First-principles data

HfFeCoSi in P4222
functional: PET-OMat-S (machine-learned potential)
formation energy: -0.4 eV/atom

silver orthotellurate in #148
functional: SevenNet-0 (machine-learned potential)
remark: doubtful: it relaxed to a cell whose proportions differ from the given one's by over 8%
volume per atom: 15 Å³/atom

BiSrCsBr6 in #163
functional: DFT-r2SCAN
CBM effective mass: 2.48 m_0

TlAgSr2 in #11
functional: DFT-r2SCAN
volumetric mass density: 5.924 g/cm³
average nearest-neighbor distance: 3.179 Å
lattice parameter b: 4.883 Å
angle between the a and c axes of the conventional cell: 108.6 °
average distance from the Tl site to its 2 nearest neighbors: 2.943 Å

Lu3FeO6 in Cmc21, on the lattice of La3FeO6
functional: DFT-PBEsol
net magnetic moment μ: 0.5 μ_B/atom

C20H16Br2 in #2
functional: rVV10
remark: doubtful
CBM effective mass: 1.54 m_0

NiMo4Ti5 in #123
functional: PET-OMat-S (machine-learned potential)
remark: without LO-TO splitting
ω_max(Γ): 263 cm-1

CrBaF6 in #225
functional: r²SCAN+SOC
largest local magnetic moment (spin contribution): 1.995 μ_B
magnitude of the largest atomic orbital magnetic moment: 0.144 μ_B

Pb3Si4C3 in #160
functional: SCAN+rVV10
calculated energy band gap: 0.0 eV

CuTlSe in #194
functional: WC
remark: doubtful: differences from other cells or methods may come from unequal k-meshes, smearings or other settings
B0: 48 GPa

SnLu2Se in #166
functional: DFT-r2SCAN
volumetric mass density: 8.887 g/cm³
average nearest-neighbor distance: 2.943 Å
cell parameter a: 4.157 Å
c: 20.51 Å
average distance from the Sn site to its 6 nearest neighbors: 2.954 Å

InHg2LiSe2S2 in #81, -1% isotropic strain within the (001) plane
functional: DFT-PBEsol
direction-averaged hole mass mh (harmonic mean): 0.244 m_0
total energy per atom referenced to zero strain: 0.783 meV atom⁻¹
mean in-plane stress σ∥ (positive = tensile): -0.443 GPa

B4As3P in #215
functional: B1WC
calculated energy band gap: 1.9 eV

MnCa2SbO6 in #12, under +3.6% shear between [001] and [010]
functional: DFT (LDA)
remark: not the ground state
net magnetic moment μ: 0.4 μ_B/atom

Pt4TaS7Se3 in #156, under +2.25% shear between [1-100] and [0001]
functional: TM
near-Fermi-level density of states (DOS, window half-width ≈ 0.4 eV): 0.202 states/eV per atom

HfMnSb2 in #164
functional: DFT-PBEsol
remark: without LO-TO splitting
ω_max(Γ): 221 cm-1